The reaction O-[C6H15Si]* + HfCl4 → O-HfCl3* + [C6H15Si]Cl at a full inhibitor layer of butyl(dimethylamino)dimethylsilane (bound by SiMe2(nBu)(NMe2) + H* → SiC6H15* + C2H7N; 2.1 per nm²), less one molecule per cell, on amorphous SiO₂ with 4.1 OH per 100 Å² of surface (1.45 nm² cell) was studied in rev-vdW-DF2//r2SCAN+rVV10 (remark: not checked against measurements; one patch of a glass that a learned potential made; the slab has a lower form), where its transition-state energy relative to the separated reactants equals 0.75 eV, its activation energy from the adsorbed state equals 1.51 eV, its energy of the adsorbed products relative to the separated reactants equals -0.30 eV and its reaction energy from the separated reactants to the separated products equals -0.04 eV.